Calculated properties

CaAuF5 (P-1, triclinic) by r²SCAN (remark: doubtful: two programs disagree under PBEsol) => lattice parameter b 5.085 Å
Ta2MoRh (P4/mmm) by GGA-PBEsol => Debye characteristic temperature from elastic data 326.6 K
YZnGa5 (P4/mmm, tetragonal) by SevenNet-0 (machine-learned potential) => lowest zone-centre optic mode frequency (negative when imaginary) 23.47 cm^-1
TiO2-II (Pbcn), +2.4% uniaxial strain along [010] by r²SCAN => first-shell Ti bond distance (max.) 2.127 Å, average lateral strain -0.693 %
sodium tetrathiotantalate (P-43m, cubic) by GGA-PBEsol => volume per atom 40.6 A^3/atom
GaAlSe3 (Cmc21, orthorhombic) by MACE-MPA-0+D3(BJ) (machine-learned potential) => shear modulus (VRH average) 19.74 GPa, VRH Young's modulus 49.85 GPa, Poisson's ratio (Voigt–Reuss–Hill average) 0.262
Li2CdSnTe4 (I-42m, tetragonal) by PET-OMat-S (machine-learned potential) => shear modulus (VRH average) 8.25 GPa, VRH Young's modulus 22.29 GPa, C11 33.84 GPa, C12 25.17 GPa, C13 20.12 GPa, C33 28.20 GPa
RhNiZn2 (P4/mmm, tetragonal) by HSE03 => density of states N(E) averaged over approximately EF ± 0.2 eV 0.263 states/eV per atom, mean magnitude of the group velocity on the Fermi surface 6.161 10⁵ m/s
ordered In0.5Ga0.5P0.5Sb0.5 (R3m, rhombohedral) by GGA-PBEsol => lowest zone-centre optic mode frequency (negative when imaginary) 40.74 cm^-1
BaIrCoB2 (I-4m2, tetragonal) by r²SCAN => crystallographic density Dx 8.272 g/cc, mean nearest-neighbour (NN) spacing 2.315 Å, average distance from Co to its 4 nearest neighbors 2.044 Å
CsCl-type rhodium aluminide, +1% biaxial strain parallel to (111) by HSE => calculated band gap 0.00 eV
SrBaSi (P42/mmc, tetragonal) by SevenNet-0 (machine-learned potential) => enthalpy of formation -0.38 eV per atom
Hf5Co3 (P4/mmm, tetragonal) by r²SCAN => volume per atom 17.4 A^3/atom
Mn2CoGe (F-43m, cubic), -3% biaxial strain parallel to (001) by HISS (remark: doubtful: the run may have ended in a false, metastable or unconverged electronic or spin state) => volume per atom 14.7 A^3/atom
Ba3As2 (P-3m1) by r²SCAN => highest Γ-point phonon frequency of the simulation cell 133.6 cm^-1
Ir2In2B (Immm, orthorhombic), under an applied pressure of 3 GPa by MACE-MPA-0 (machine-learned potential) => volume per atom 15.9 A^3/atom